Computed values

At the r2SCAN level, MnFeIr$_{6}$ in P4/mmm shows an elastic stiffness C11 of 438 GPa, an elastic stiffness C12 of 224 GPa, an elastic stiffness C13 of 221 GPa, an elastic stiffness C33 of 445 GPa, an elastic stiffness C44 of 211 GPa and an elastic stiffness C66 of 219 GPa.

According to r2SCAN, La6PtAu5 in Immm has a lanthanum 5d density of states at the Fermi energy per eV per lanthanum atom of 0.95, a lanthanum 4f density of states at the Fermi energy per eV per lanthanum atom of 0.13, a platinum 5d density of states at the Fermi energy per eV per platinum atom of 0.20 and a gold 5d density of states at the Fermi energy per eV per gold atom of 0.10.

According to r2SCAN, YPt6In in P4/mmm has an optical absorption per unit volume of a small spherical particle in water between 400 and 700 nm of 11 μm²/μm³ and an optical absorption per unit volume of a small spherical particle in water between 700 and 1350 nm of 4.5 μm²/μm³.

At the r2SCAN level, Sc4GaGeO in Cmcm shows a net spin moment of 0.13 μB per atom.